Simulation summary

| crystal | space group | system | method | remark | result |
|---|---|---|---|---|---|
| amorphous InGaZnO₄ generated with a cooling rate of 270 K/ps | - | In atom (neighbours O at 2.09, 2.15, 2.17 and 2.19 Å; nearest metal Zn at 2.97 Å; 2.38 Å from the defect) at an O vacancy holding one H (charge 0; as H on metal; the missing O was bonded to 1 In, 1 Ga and 2 Zn; nearest metals Ga at 1.8 Å, Zn at 1.9 Å, Zn at 2.2 Å, In at 2.4 Å and Zn at 3.4 Å) | HSE06 on r2SCAN geometries | a learned potential made the glass; it may ionize in a larger cell; this form is never the stable one in HSE06 | s-orbital spin population in the atom's PAW sphere 0.052 electrons; atomic p spin population (PAW sphere) 0.029 electrons; local d spin magnetization in the PAW sphere 0.010 electrons |
| VC | Fm-3m | B bound to the C vacancy, B next to 6 V, including the vacancy's formation, B taken from B2H6 with release of H2, removed C referred to the pure element | DFT (r2SCAN) | not checked against measurements; run without spin, though r2SCAN would give the crystal moments | solution energy E_sol excluding zero-point energy 0.35 eV; dissolution energy including zero-point vibrational energy 0.03 eV |
| rupture of the Si–N linkage upon H₂PO₄⁻ attack on Si(NHSiH₃)₂(NH₂)–NH₂ (a molecular model of silicon nitride) in aqueous media | - | 3 further explicit waters, etchant at 1 mol/L, associative path | B3LYP-D4/C-PCM | this method missed its lab check; ωB97M-V's Si-N barriers are far below those from measured etch rates | rise in G at 25 °C evaluated between the same two points as the ωB97M-V barrier 34.2 kJ mol⁻¹ |
| the reaction Ru(C6H6)(chd)* → Ru(cyclo[CCHCHCHCHCH])(chd)* + H* on Ru(0001) precovered with 3.8 CO per nm² | - | 1.59 nm² cell, chd: 1,3-cyclohexadiene | r2SCAN+rVV10//rev-vdW-DF2 | the same calculation in rev-vdW-DF2 missed its lab check on clean surfaces' barriers; an adsorbate's ring lies on the surface, and has nearly left its metal | reverse activation barrier from the separately adsorbed products 3.40 eV |
| splitting of SiH₃N(CH₃)₂* into N(CH₃)₂* and SiH₃* on the silicon-terminated (10-12) face of NbSi₂ already carrying 16.3 adsorbed fluorine atoms per square nanometer | - | 1.53 nm² cell | rev-vdW-DF2 | the layer has a lower arrangement that the search missed; a structure isn't fully relaxed; the surface itself rearranges; the layer rearranges into a higher form than its reference, and a lower one may exist; may include a further rebuilding of the surface; the barrier may be too low, as DFT didn't follow the whole path | TS N···Si distance (bond cleavage) 2.59 Å; imaginary frequency of the transition state (magnitude, rigid slab) 90 1/cm; total net Bader charge of the adsorbed species in the TS geometry 0.43 e; ΔZPE‡ (forward) -0.10 eV |
| a-In-Zn-O (cation ratio In:Zn = 1:5) | - | O atom (bonded to 4 Zn; 3.66 Å from the defect) at an O vacancy (charge 0; the missing O was bonded to 1 In and 3 Zn; nearest metals Zn at 1.7 Å, Zn at 1.9 Å, Zn at 2.0 Å, In at 2.6 Å and Zn at 3.1 Å) | DFT (r2SCAN) | not checked against measurements; a learned potential made the glass; it may ionize in a larger cell; with the core hole its sign may differ | initial-state O 1s binding energy relative to the average for oxygen in the defect-free film 0.12 eV; initial-state O 1s core-level binding energy shift relative to the same atom in the defect-free structure 0.04 eV |
| gaseous Ti(NCO)(NMe2)3 | - | name: tris(dimethylamido)(isocyanato)titanium | G0W0@ωB97X-D3(BJ)//ωB97X-D3(BJ) | not checked against measurements | E_B of occupied level 7 (numbered from the HOMO, degenerate levels grouped) 14.6 eV; E_B of occupied level 8 (numbered from the HOMO, degenerate levels grouped) 14.8 eV; E_B of occupied level 9 (numbered from the HOMO, degenerate levels grouped) 15.0 eV; E_B of occupied level 10 (numbered from the HOMO, degenerate levels grouped) 15.4 eV; E_B of occupied level 11 (numbered from the HOMO, degenerate levels grouped) 15.7 eV; E_B of occupied level 12 (numbered from the HOMO, degenerate levels grouped) 16.1 eV |
| WSi₂ | I4/mmm | H bound to the W vacancy | DFT (r2SCAN) | not checked against measurements | base-10 logarithm of the number of vacancies per host atom needed to bind half of the hydrogen atoms at 100 °C -11.1; base-10 logarithm of the number of vacancies per host atom needed to bind half of the hydrogen atoms at 400 °C -6.4; base-10 logarithm of the number of vacancies per host atom needed to bind half of the hydrogen atoms at 800 °C -4.3 |
| reaction (Cp)* → cyclo[CCHCHCHCH]* + H* on Co/Si-terminated CoSi(100) precovered with 15.4 Si per nm² | - | 1.17 nm² cell | harmonic transition-state theory on RPBE//rev-vdW-DF2 | the surface itself rearranges; the layer rearranges into a higher form than its reference, and a lower one may exist | log₁₀ of the forward rate constant k_f (s⁻¹) at 200 °C -2.9; log₁₀ of the forward rate constant k_f (s⁻¹) at 300 °C 0.1; log₁₀ of the forward rate constant k_f (s⁻¹) at 400 °C 2.2; log10 of the reverse rate constant in s⁻¹ at 300 °C, per site at unit coverages 2.0 |
| perovskite (SrHfO₃)_8 cell with 1 O missing and In occupying 2 of the Hf positions | - | lowest arrangement found, stress-free, space group Pm, pseudocubic axes a ≤ b ≤ c | DFT (LDA) | not checked against measurements; includes local shifts around the defects | site-averaged Hf polar displacement δ_a 0.000 Å; mean Hf polar displacement ⟨u_b⟩ 0.022 Å; avg. Hf polar shift ∥ c 0.025 Å; P_ion (formal charges) 3.0 μC cm⁻² |
| hydroxylated bixbyite In2O3(111), with 3.4 bridging OH per nm² | - | reaction O-H* + InEt2(hmds) → O-InEt2* + SiMe3(NHSiMe3) (first ligand exchange; hmds = bis(trimethylsilyl)amido), 1.78 nm² cell | r2SCAN+rVV10 | not checked against measurements | E_ads of the unreacted molecule (negative = bound) -1.95 eV; energy of the separated products relative to the separated reactants -0.06 eV; reaction energy at the most stable site found, from separated reactants to separated products -1.42 eV; product-complex energy relative to the separated reactants (products adsorbed, not yet desorbed) -1.85 eV; E_des (product) 1.79 eV |
| bare, unpassivated (0001) surface of the α polymorph of Al₂O₃ | - | C atom (in C5HF6O2; bonded to 3 F and C; one of 2 alike) of reacted hexafluoroacetylacetone (enol) (split into C5HF6O2 (on Al) and H (on O)), coverage 0.73 per nm² | PBEsol ΔSCF on r2SCAN+rVV10 geometries | not checked against measurements; other products may be lower; less sure, as electrons probably drifted into a level that the hole pulls down | C 1s chemical shift relative to C bonded to 3 F and C in gas-phase Hhfac, mean of 2 such atoms -0.92 eV |
| a-In-Zn-O (cation ratio In:Zn = 1:2) | - | O atom (bonded to 1 In and 3 Zn; 2.96 Å from the defect) at an O vacancy with one H 2.6 Å away (charge -1; as H on metal; the missing O was bonded to 2 In and 1 Zn; the metals nearest to the vacant site are Zn at 1.7 Å, In at 1.7 Å, In at 1.9 Å, In at 3.2 Å and Zn at 3.7 Å) | DFT (r2SCAN) | such values missed their lab check; a learned potential made the glass; metals trap two of the electrons, and in HSE06 such forms are almost never as stable as charge +1 | ¹⁷O quadrupolar coupling constant C_Q -2.70 MHz; η (EFG) 0.52 |
| amorphous In-Ga-Zn oxide (In:Ga:Zn = 10:1:1) | - | O atom (bonded to 4 In; 2.66 Å from the defect) (the lower in coupling of 2 such) at an O vacancy with one H 3.1 Å away (charge -1; as H on metal; the missing O was bonded to 4 In; the metals nearest to the vacant site are In at 1.7 Å, In at 1.9 Å, In at 2.2 Å, In at 3.1 Å and In at 3.7 Å) | DFT (r2SCAN) | such values missed their lab check; a learned potential made the glass; it may ionize in a larger cell; metals trap two of the electrons, and in HSE06 such forms are almost never as stable as charge +1; the sign means little, as η is near 1 | ¹⁷O quadrupolar coupling constant C_Q 1.87 MHz; η (EFG) 0.96 |
| a-Ga-Zn-O (cation ratio Ga:Zn = 1:5) | - | Zn atom (bonded to 4 O at 1.89 to 1.99 Å), defect-free, quenched sample 6 | r2SCAN with semicore states | such values missed their lab check; a learned potential made the glass | ⁶⁷Zn quadrupole coupling constant (C_Q) 17.3 MHz |
| Ge₃N₄ | P6₃/m | β-Si3N4-type structure, in tension along [2-1-10], other stresses relaxed | DFT (r2SCAN) | not checked against measurements; the crystal gives way abruptly | engineering tensile strain at peak stress 19.4 % |
| TiAl | P4/mmm | L10 structure, in hydrostatic tension | DFT (r2SCAN) | run without spin, though a magnetic state lies lower at the highest stress | interatomic distance of the most elongated Ti-Al neighbor pair at 10% average linear strain 3.130 Å; interatomic distance of the most elongated Ti-Al neighbor pair at 12% average linear strain 3.188 Å; interatomic distance of the most elongated Ti-Al neighbor pair at 14% average linear strain 3.246 Å; interatomic distance of the most elongated Ti-Al neighbor pair at 16% average linear strain 3.304 Å; interatomic distance of the most elongated Ti-Al neighbor pair at 18% average linear strain 3.362 Å; interatomic distance of the most elongated Ti-Al neighbor pair at 20% average linear strain 3.420 Å |
| α-cristobalite SiO2(101) with 4.9 single silanols per nm² | - | reaction O-Si(OEt)3* + N2H4 → O-Si(OEt)2(NHNH2)* + EtOH (co-reactant's ligand exchange; following O-H* + Si(OEt)4 → O-Si(OEt)3* + EtOH; the grafted Si is bonded to one O of the surface), 1.63 nm² cell | transition-state theory on rev-vdW-DF2//r2SCAN+rVV10 | r2SCAN+rVV10 missed its lab check on barriers; a higher saddle may lie on the way; the products lie above the transition state | log10 reaction rate (s⁻¹ per free site, from the gas, 1 Torr, 100 °C) -4.4; log10 reaction rate (s⁻¹ per free site, from the gas, 1 Torr, 200 °C) -3.4; log10 reaction rate (s⁻¹ per free site, from the gas, 1 Torr, 300 °C) -2.7; log10 reaction rate (s⁻¹ per free site, from the gas, 1 Torr, 400 °C) -2.2; log10(k/s⁻¹) from the adsorbed state at 100 °C -4.1; log10(k/s⁻¹) from the adsorbed state at 200 °C -0.9 |
| amorphous Al2O3 on amorphous InGaZnO4 | - | O atom (bonded to 3 Al at 1.73 to 1.94 Å; 2.5 Å from the defect's centre; 5.1 Å into the amorphous Al2O3 from the interface) at an O vacancy (charge +2; 5.1 Å into the amorphous Al2O3 from the interface) in a stack | HSE06 ΔSCF | atoms' shifts narrowly missed their lab check; one small model of the interface; includes a wider rearrangement of the stack | O 1s core-level shift with respect to the mean binding energy in the interior of a-Al₂O₃ without the defect 0.36 eV |
| In dangling bond (backed by two As and two O) with added H near the interface of Al2O3 on In-terminated InAs(001) | - | 1.0 Å into the InAs from interface 1, the upper cation-terminated (001) face of InAs against Al2O3 | hybrid DFT (HSE06) | one site in one model; a lower structure may be missing; a form with H as a separate proton is probably lower; not checked against measurements | energy released on binding a free H atom when E_F lies at the top of the InAs valence band 0.37 eV; binding energy relative to an isolated H atom with the Fermi level at midgap of InAs (positive = bound) 0.49 eV |
| elementary step Al(CH₃)₂Cl* + * → Al(CH₃)₂* + Cl* on Rh(100) | - | - | harmonic transition-state theory on r2SCAN+rVV10//rev-vdW-DF2 | the same calculation in rev-vdW-DF2 missed its lab check on barriers; it probably has a faster way to split | log₁₀ of the forward rate constant k_f (s⁻¹) at 200 °C 10.6; log₁₀ of the forward rate constant k_f (s⁻¹) at 300 °C 11.0; log₁₀ of the forward rate constant k_f (s⁻¹) at 400 °C 11.3; log10 of the reverse rate constant in s⁻¹ at 300 °C, per site at unit coverages 7.7; log10 of the fraction of gas-phase collisions with the surface that lead to reaction at 300 °C 0.0 |
| bare zinc-blende ZnS(110) | - | C atom (bonded to H and 2 C; one of 5 alike) of intact adsorbed aniline, coverage 0.82 per nm² | r2SCAN ΔSCF on r2SCAN+rVV10 geometries | not checked against measurements | core-level C 1s binding-energy shift relative to C bonded to H and 2 C in gaseous aniline, a mean over 5 such atoms 0.23 eV; initial-state part of the C 1s shift (relative to C bonded to H and 2 C in gaseous aniline, a mean over 5 such atoms) 1.44 eV; final-state (screening) part of the C 1s shift (relative to C bonded to H and 2 C in gaseous aniline, a mean over 5 such atoms) -1.21 eV |
| precursor complex for the gas-phase PtCl₂(CO)₂ + GeH₂ → Pt(GeH₂Cl)Cl(CO)₂ insertion | - | singlet | PW6B95-D3(BJ)//ωB97X-D3(BJ) | not checked against measurements | enthalpy at 298 K with respect to the infinitely separated reactants -69.0 kJ mol⁻¹ |
| pristine tantalum (110) substrate | - | C atom (bonded to H and 2 C, and to 2 Ta of the surface; C-C 1.45 to 1.50 Å, C-surface Ta 2.35 to 2.42 Å) of intact adsorbed pyridine, coverage 0.81 per nm² | r2SCAN on r2SCAN+rVV10 geometries | - | ground-state q_Bader(C) -0.40 e; QTAIM charge of C in the presence of the core hole, including the hole's charge -1.28 e; Bader electron gain ΔN of the adsorbate in response to core ionization (overestimates the transferred charge) 0.78 |